PBE+D3 run on alpha-quartz germania, neutral Ge-site vacancy (V_Ge), supercell of 27 atoms finished: net spin magnetic moment per cell = 4.001 μB, maximum local spin moment = 0.841 μB